DFT results

At the SevenNet-0 (machine-learned potential) level, orthorhombic hafnium molybdenum germanide (HfMoGe) (space group Pnma) ((010) plane strained biaxially by +1%, remaining dimensions unchanged) shows an energy relative to the unstrained cell of 4.082 meV/atom and a mean in-plane stress, positive in tension of 3.667 GPa.
At the rVV10 level, rhombohedral ordered GeSe0.5Te0.5 (space group R3m) (uniaxial [1-100] strain of +1.5%) shows an energy relative to the unstrained cell of 0.914 meV/atom and a uniaxial stress, positive in tension of 0.684 GPa.
At the PBEsol+SOC level, WO3 (space group Pm-3m) (+1.2% biaxial strain in the (111) plane) shows an energy relative to the unstrained cell of 3.716 meV/atom and a mean in-plane stress, positive in tension of 3.613 GPa.
According to r2SCAN+D4, tetragonal ordered InAs0.5P0.25Sb0.25 (space group I-4) ((001) plane strained biaxially by +2%, remaining dimensions unchanged) has an energy relative to the unstrained cell of 8.783 meV/atom and a mean in-plane stress, positive in tension of 2.293 GPa.
At the DFT-PBEsol level, trigonal barium zirconium lead oxide (Ba3Zr2PbO9) (space group P-3m1) ((0001) plane strained biaxially by -2.25%, remaining dimensions unchanged) shows an energy relative to the unstrained cell of 17.42 meV/atom and a mean in-plane stress, positive in tension of -8.765 GPa.
At the AM05 level, CsRb2At3 (space group P-3m1) (+1% biaxial strain in the (0001) plane, other dimensions held) shows an energy relative to the unstrained cell of 0.502 meV/atom and a mean in-plane stress, positive in tension of 0.160 GPa.
According to DFT-PBEsol, rhombohedral lead tin telluride (Pb4SnTe5) (space group R-3m) (-1% (0001) biaxial strain) has an energy relative to the unstrained cell of 1.323 meV/atom and a mean in-plane stress, positive in tension of -0.650 GPa.
According to DFT-r2SCAN, tetragonal ordered In0.4Ga0.4Al0.2As (space group I-4m2) (+1.6% (001) biaxial strain) has an energy relative to the unstrained cell of 3.917 meV/atom and a mean in-plane stress, positive in tension of 1.542 GPa.
According to MS1, Heusler ScCo2Sn (+3% (001) biaxial strain) (remark: doubtful) has an energy relative to the unstrained cell of 16.52 meV/atom and a mean in-plane stress, positive in tension of 5.313 GPa.
At the PET-OMat-S (machine-learned potential) level, tetragonal calcium palladium nickel phosphide (CaPdNiP2) (space group I-4m2) (uniaxial [001] strain of +3.6%) shows an energy relative to the unstrained cell of 8.661 meV/atom and a uniaxial stress, positive in tension of 4.891 GPa.
At the DFT (LDA) level, CdZnSeTe (space group R3m) (+1.6% biaxial strain in the (10-10) plane) shows an energy relative to the unstrained cell of 3.561 meV/atom and a mean in-plane stress, positive in tension of 1.293 GPa.
According to DFT-r2SCAN, orthorhombic Al4CO4 (space group Cmc21) (uniaxial [010] strain of +2%) has an energy relative to the unstrained cell of 2.024 meV/atom and a uniaxial stress, positive in tension of 2.643 GPa.